- AlBN2 in Pmc21, (010) surface, 10.0 Å film: DFT (PBEsol) computed electronic band gap 2.03 eV
- monoclinic MgZnI$_4$ (magnesium zinc iodide) in P2/m, #10: HSE06@PBE computed electronic band gap 2.87 eV